Calculated properties

r2SCAN+rVV10 predicts that Tl5FrBr6 (C2/m, monoclinic) has a mean atoms-in-molecules (AIM) charge on Fr of 0.84 e, a mean atoms-in-molecules (AIM) charge on Tl of 0.67 e and a mean atoms-in-molecules (AIM) charge on Br of -0.70 e.
r2SCAN meta-GGA predicts that ZrAl3-type Pd3Mn has a real part of the relative permittivity at 633 nm of -5.2 and an imaginary part of the relative permittivity at 633 nm of 19.